DFT results

## OH-terminated α-cristobalite SiO$_2$(101) bearing 4.9 single Si–OH groups per square nanometer, O atom (in C2H6AlO; bonded to C and Al; accepting an H bond from O) of the adsorbed product of the step O-AlMe2* + N2O → O-AlMe(OMe)* + N2 (earlier: AlMe3 monomer binds at O-H and loses Me as CH4), coverage 0.61 per nm²
HSE06 ΔSCF on r2SCAN+rVV10 geometries results
remark: not checked against measurements; the product may have lower forms
core-level O 1s binding-energy shift (relative to O bonded to N in gaseous N2O): -4.53 eV

## wet-chemical step in which aqueous OH⁻ breaks the Si-Br bond on post-halogen-etch silicon (modeled as the cluster Si(SiH$_3$)$_3$-Br), 2 further explicit waters, etchant at 1 mol/L, direct path with no adduct
LC-ωPBE-D3(BJ)/SMD//B3LYP-D4 results
remark: this method missed its lab check; rough, as its top isn't a saddle
Gibbs energy barrier at 25 °C (largest rise from the reactants or any minimum reached first): 37.8 kJ/mol
log10 of the Eyring rate per bond in s⁻¹ (25 °C, 1 mol/L of etchant): 6.2

## Mn/wurtzite ZnO(10$\bar{1}$0) (single adatom, bare surface)
transition-state theory on r2SCAN+rVV10 results
remark: this method missed its lab check on barriers; the search for paths was incomplete; the adatom is metastable, as it's lower once it enters or rearranges the surface; only a scale, as the barrier is under 3 kT
rate per path of hopping in the easiest direction (400 °C): 3.7e+11 s⁻¹

## oxygen vacancy near the a-HfO$_2$/a-SiO$_2$ interface (model 2), 5.4 Å into the amorphous HfO2 from interface 1, total charge 0, reaction: among the atoms of the O vacancy + H2, a step that breaks Hf-H, Hf-H, Hf-H and Hf-O and forms Hf-H, Hf-H, Hf-O, Hf-H and Hf-O
hybrid DFT (HSE06) results
remark: one path at one site in one model; not checked against measurements
energy of the initial state relative to the neutral site alone and H2 in the gas: -1.50 eV
energy of the final state relative to the neutral site alone and H2 in the gas: -1.48 eV